Simulation summary

CH$_3$CH(CH$_3$)C(CH$_3$)CH$_3$* dissociation to CH$_3$C(CH$_3$)C(CH$_3$)CH$_3$* + H* at the (10$\bar{1}$1) surface of ruthenium
functional: RPBE//rev-vdW-DF2
activation energy from the adsorbed reactant: 0.03 eV

oxygen-deficient tetragonal Hf$_{0.5}$Zr$_{0.5}$O$_2$ (P42/nmc), 1.56% of O sites vacant with no charge compensation, stress-free, one quasi-random Hf16Zr16O63 cell
functional: HSE06 on r²SCAN+rVV10 geometries
remark: the same calculation in r2SCAN+rVV10 missed its lab check
total energy relative to the ferroelectric orthorhombic phase (Pca21): 51.2 meV per formula unit